Simulation summary

compound	space group	system	theory	remark	result
pristine Ru(0001)	-	reaction HfCp(NMe2)3 → C11H22HfN3* + H* (by C-H scission; HfCp(NMe2)3 = (cyclopentadienyl)tris(dimethylamido)hafnium) at a full inhibitor layer of benzenethiol (bound by PhSH → C6H5* + S* + ½ H2; 1.9 per nm²), 1.57 nm² of surface per supercell	r2SCAN+rVV10	not checked against measurements; a product has no bond to the surface, and might desorb; the inhibitors move aside, over an unknown barrier	reaction energy from the separated reactants to the adsorbed products 0.37 eV
polar orthorhombic (Pca21) ZrO2 with Ge on 6.25% of the cation sites and uncompensated vacancies on 3.12% of the O sites	-	stress-free, one quasi-random Zr30Ge2O62 cell, uniform polarization reversal with the polar and spacer layers swapping roles	r2SCAN	the same calculation in r2SCAN+rVV10 missed its lab check; real films switch at far lower fields	intrinsic switching field from the maximum slope of the energy path, forward 16.8 MV/cm; intrinsic E<sub>c</sub> from the steepest slope of the path (backward) 3.7 MV/cm
N dangling bond (backed by two Si and one Ga) near the interface of Si<sub>3</sub>N<sub>4</sub> on the polar faces of GaN	-	1.1 Å into the amorphous Si3N4 from interface 1, the Ga face, (0001), of GaN against Si3N4, total charge 0, reaction: N-H + H′2 → N-H′ + HH′	HISS	one path at one site in one model; not checked against measurements	energy of the initial state with respect to a lone neutral passivated site and a free H<sub>2</sub> molecule 0.91 eV; saddle-point energy measured from the neutral passivated site and a gas-phase H<sub>2</sub> molecule at infinite separation 4.01 eV; product-state energy referenced to the isolated neutral passivated defect and gaseous H<sub>2</sub> 0.91 eV
γ-InSe	R3m	interstitial Zn	G₀W₀@r2SCAN + r2SCAN+rVV10 relaxation energies	a lower state may be missing; a charge may not be stable; not converged with the cell's size; not checked against measurements	charge-state transition level (+1/+2) referenced to the VBM 1.01 eV; charge-state transition level (0/+1) referenced to the VBM 1.26 eV
hydrogenated amorphous silicon carbonitride (a-SiCN:H, 21 at.% H, Si<sub>46</sub>N<sub>32</sub>C<sub>26</sub>H<sub>28</sub> cell)	-	reaction Si-H + NH3 → Si-NH2 + H2 of one molecule with one Si-H bond, attack at Si bearing 1 H and 3 C, leaving H attached to 1 Si, at one 1.49 Å bond selected for a low-energy TS	r2SCAN+rVV10	barely checked against measurements; the glass is a bond-switching model; other bonds change too; this glass's gap and easiest reactions may be those of defects; probably about 0.2 eV too low, to judge by coupled cluster on molecules; the highest of 2 saddles	reaction barrier measured from the free molecule and the empty glass 0.89 eV; E<sub>act</sub> with respect to the molecule's most favorable state next to the bond 1.30 eV
NbF<sub>5</sub>(g) + 13/2 SiH<sub>2</sub>I<sub>2</sub>(g) → NbSi<sub>2</sub>(s) + 5/4 SiF<sub>4</sub>(g) + 13/4 SiI<sub>4</sub>(g) + 13/2 H<sub>2</sub>(g)	-	-	rev-vdW-DF2	this method missed its lab check, putting depositions too far uphill	electronic energy change of the reaction, ΔE -3.75 eV; reaction free energy at 200 °C with each gas at 1 bar -4.86 eV; reaction free energy at 300 °C with each gas at 1 bar -5.06 eV; reaction free energy at 400 °C with each gas at 1 bar -5.27 eV
CHOH* → CH* + OH* on Co/Si-terminated CoSi<sub>2</sub>(110)	-	-	r2SCAN+rVV10//rev-vdW-DF2	the same calculation in rev-vdW-DF2 missed its lab check	energy barrier for the surface reaction from the adsorbed initial state 0.60 eV
an isolated pair of neutral Li and Ge atoms	-	lowest electronic state found, classical scattering by the repulsive part of the potential, Li striking Ge at rest, by laboratory energy	scalar-relativistic r2SCAN	not checked against measurements	nuclear stopping cross section per target atom at a projectile energy of 110 eV 29.1 eV Å²; nuclear stopping cross section per target atom at a projectile energy of 329 eV 44.5 eV Å²; nuclear stopping cross section per target atom at a projectile energy of 1096 eV 58.4 eV Å²; nuclear stopping cross section per target atom at a projectile energy of 3287 eV 66.6 eV Å²
Si0.5Ge0.5(100)-(2×1), with one Cl on each dimer atom	-	etch step (*Ge)2(*GeCl)SiCl + HCl(g) → (*Ge)2SiCl2 + *GeHCl (HCl breaking the Si-Ge dimer bond), at the Si that starts bonded to Cl at 2.04, Ge at 2.38, Ge at 2.39 and Ge at 2.46 Å, whose 2.46 Å bond breaks, 1.22 nm² cell	r2SCAN+rVV10	its k-points omit Γ, so the gap may be too wide; one random arrangement of the alloy	energy of the highest occupied state of the initial slab, referenced to vacuum -6.30 eV; slab LUMO energy vs. vacuum before the reaction step -4.82 eV
tetragonal (P42/nmc) Hf<sub>0.5</sub>Zr<sub>0.5</sub>O<sub>2</sub>:Zn with Zn at a cation-site fraction of 3.12% and compensating V_O at an O-site fraction of 1.56%	-	on a (111) polar-phase template at 0% epitaxial strain, in its own energetically favored orientation, one Zr<sub>16</sub>Hf<sub>15</sub>ZnO<sub>63</sub> quasirandom configuration	r2SCAN+rVV10	-	density ρ 8.102 g cm⁻³; effective polar phonon frequency 185 1/cm
β-trisilicon tetranitride	-	complex formed by antisite silicon on the nitrogen sublattice and a vacancy on the nitrogen sublattice, charge -1, spin 1/2, on the N site with 3 Si at a mean 1.74 Å and the N site with 3 Si at a mean 1.74 Å, about C1 symmetry, nucleus: N with 3 Si at 1.71 to 1.76 Å, 1.76 Å from the atom with the most spin	HSE06	this charge is never the stable one	isotropic part of the nitrogen-14 hyperfine tensor 5.79 MHz; dipolar hyperfine coupling T of ¹⁴N (A∥ = A<sub>iso</sub> + 2T) 1.14 MHz; ¹⁴N nuclear quadrupole coupling constant -2.54 MHz; quadrupolar asymmetry parameter η<sub>Q</sub> 0.16; net unpaired spin inside the atomic Voronoi polyhedron 0.023 electrons; s-orbital spin population in the atom's PAW sphere 0.002 electrons
clean Si(001)-(2×1) surface with rebonded SB step edges	-	reaction Si2H6(g) → Si2H5* + H* (dissociative adsorption) at the two atoms of the upper terrace's last dimer (bare Si and bare Si), slab model with a 4.73 nm² lateral cell	rev-vdW-DF2//r2SCAN+rVV10	r2SCAN+rVV10 missed its lab check on barriers; the steps were kept buckled, though a level form with spins is lower in some methods	activation barrier from the adsorbed state 0.37 eV; transition state energy with respect to the isolated reactants -0.23 eV; reverse reaction barrier 1.92 eV; max(E<sub>j</sub> − E<sub>i</sub>) over all states i and later states j of the reaction path 0.37 eV
gas-phase ion-pair formation e⁻ + SnMe2(NH2)2 → SnMe(NH2)2⁺ + CH3⁻ + e⁻	-	-	ωB97M-V//ωB97X-D3(BJ)	not checked against measurements	thermochemical threshold at 0 K 9.08 eV
reaction Al(C2H5)2(EtCp)* → Al(C2H5)2* + (EtCp)* on Al/Ir-terminated IrAl(110)	-	-	rev-vdW-DF2	this method missed its lab check	energy barrier for the surface reaction from the adsorbed initial state 0.70 eV; E<sub>TS</sub> relative to the gas-phase reactant -2.65 eV
a-InGaZnO (In:Ga:Zn = 2:1:2)	-	O atom (bonded to 2 In and 2 Zn at 1.96 to 2.17 Å), defect-free, melt-quenched sample 1	r2SCAN	such values missed their lab check; a learned potential made the glass	¹⁷O quadrupole coupling constant (C_Q) 1.90 MHz; η<sub>Q</sub> 0.80
gas-phase reaction [Zn(vinyl)2]2 → 2 Zn(vinyl)2	-	-	ωB97M(2)//PBE0-D3(BJ)	not checked against measurements; the dimer is a loose pair	dissociation enthalpy (T = 298 K) 45.5 kJ/mol
hydrogen interstitial in low-density a-InGaZnO<sub>4</sub> with a density of 4.75 g cm⁻³	-	168-atom supercell, sample 5	r2SCAN	a learned potential made the glass; not checked against measurements	average relative energy across all O sites, with the most stable configuration found as zero, charge +1 0.84 eV; σ<sub>E</sub> over all O sites, q = +1 0.32 eV
gaseous YF	-	name: yttrium monofluoride	ωB97X-D3(BJ)	-	Hirshfeld partial charge on yttrium 0.34 e; Hirshfeld partial charge on fluorine -0.34 e
CH<sub>2</sub>CHCHC* → CHCHCHC* + H* on C49 TiSi<sub>2</sub>(021) (Si-terminated, a < c < b setting)	-	-	r2SCAN+rVV10//rev-vdW-DF2	not checked against measurements	reaction energy for separately adsorbed reactants and products 0.12 eV
θ-aluminium oxide	C2/m	aluminum–oxygen divacancy, charge +2, spin 3/2, on the Al site with 4 O at a mean 1.77 Å and the O site with 3 Al at a mean 1.83 Å, about Cs symmetry, nucleus: Al with 4 O at 1.76 to 1.79 Å, 5.98 Å from the atom with the most spin, mean of 2 alike	DD-PBE0 on HSE06 geometries	the ground state is unsure	²⁷Al quadrupolar coupling constant -7.24 MHz; net unpaired spin inside the atomic Voronoi polyhedron -0.004 electrons
diamond-cubic germanium	Fd-3m	gold diffusing interstitially, path: the lowest for long-range travel, charge +1	PBEsol	an unconfirmed saddle	migration barrier 0.15 eV
Si–Si oxidation by HO<sub>2</sub>⁻(aq) in silicon modeled as the SiH(OH)<sub>2</sub>-SiH<sub>3</sub> cluster	-	with 3 extra water molecules treated explicitly, 1 mol L⁻¹ etchant, oxidation via a multistep mechanism	ωB97M-V/SMD//B3LYP-D4	this method missed its lab check	reactant complex (RC) electronic energy relative to infinitely separated reactants -76.0 kJ/mol; E<sub>el</sub>(TS1, Si-O formation) − E<sub>el</sub>(separated reactants) -58.0 kJ/mol; electronic energy of the adduct intermediate relative to the separated reactants -72.7 kJ/mol; electronic energy of the second transition state relative to the separated reactants (Si-O forms, Si-Si breaks, O-O breaks and H transfer) -46.5 kJ/mol; relative electronic energy of the product complex (separated reactants set to zero) -628.5 kJ/mol
gaseous AlEtCl	-	name: chloro(ethyl)aluminium	binary-encounter-Bethe (BEB) theory on Hartree-Fock orbitals with an ωB97M-V threshold	not checked against measurements	σ<sub>ion</sub> (total, electron impact, 8 eV) 0.0926 Å²; σ<sub>ion</sub> (total, electron impact, 10 eV) 0.486 Å²; σ<sub>ion</sub> (total, electron impact, 12 eV) 0.900 Å²; σ<sub>ion</sub> (total, electron impact, 15 eV) 2.29 Å²; σ<sub>ion</sub> (total, electron impact, 20 eV) 5.22 Å²; σ<sub>ion</sub> (total, electron impact, 30 eV) 8.98 Å²
a-InGaZnO (In:Ga:Zn = 2:1:1)	-	Ga atom (bonded to 4 O; 3.68 Å from the defect) at an O vacancy (charge 0; the missing O was bonded to 1 In, 1 Ga and 1 Zn; nearest metals Ga at 1.5 Å, In at 1.7 Å, Zn at 2.0 Å, Ga at 3.1 Å and Zn at 3.5 Å)	LAK on r2SCAN geometries	such values missed their lab check; a learned potential made the glass; the sign means little, as η is near 1	quadrupole interaction constant C_Q of the ⁷¹Ga nucleus 16.3 MHz